Calculated properties

| crystal | symmetry | theory | remark | mixing energy relative to Ta2Si and Ta2Co in the I4/mcm structure [meV per atom] |
|---|---|---|---|---|
| Ta8Co3Si | P422 | LDA | doubtful: it includes the strain energy of another functional's geometry | -2.452 |